DFT results

At the r2SCAN meta-GGA level, Ni2B (I4/mcm) shows a formation enthalpy of -0.29 eV per atom. In the lab, it shows a formation enthalpy of -63.8 kJ/mol, or -0.22 eV/atom (tetragonal, 298 K).